Compound & Symmetry & Case & Theory & Result \\
\hline
layered MoLiO$_2$ & R$\bar{3}$m & P = 2 GPa & revTPSS & electronic DOS in a window of about ±0.2 eV centered on the Fermi energy 0.245 states/eV per atom; mean magnitude of the group velocity on the Fermi surface 6.493 10⁵ m/s \\
ZnAu$_2$Mg$_3$ & Cmmm & - & PBEsol & electronic DOS in a window of about ±0.2 eV centered on the Fermi energy 0.284 states/eV per atom; unscreened plasma energy averaged over polarisation directions 7.890 eV; ρ × λ (directional average) 9.942 10⁻¹⁶ Ω m² \\
SnCd$_2$Ti & P4/mmm & - & r²SCAN-L & electronic DOS in a window of about ±0.2 eV centered on the Fermi energy 0.484 states/eV per atom; mean magnitude of the group velocity on the Fermi surface 4.527 10⁵ m/s \\
Pd$_3$Mo & Pmmn & - & AM05 & electronic DOS in a window of about ±0.2 eV centered on the Fermi energy 0.745 states/eV per atom \\
SnGe$_3$C$_2$ & Cm & P = 2 GPa & HSE12s & electronic DOS in a window of about ±0.2 eV centered on the Fermi energy 0.250 states/eV per atom \\
AgSc4Zr & P4/mmm & - & TPSS & electronic DOS in a window of about ±0.2 eV centered on the Fermi energy 1.501 states/eV per atom \\
Ga$_3$Ru$_2$ & I4/mmm & with the lattice vectors of Ru$_2$Al$_3$ & HSE06 & electronic DOS in a window of about ±0.2 eV centered on the Fermi energy 0.254 states/eV per atom \\
Al$_2$Zn$_3$Y & P6/mmm & - & HSE06 & electronic DOS in a window of about ±0.2 eV centered on the Fermi energy 0.447 states/eV per atom; isotropic shear modulus μ (Hill approximation) 36.26 GPa; aggregate Young's modulus Y (VRH) 92.81 GPa; elastic constant C$_{11}$ 112.6 GPa; elastic constant C$_{12}$ 39.45 GPa; elastic constant C$_{13}$ 44.37 GPa \\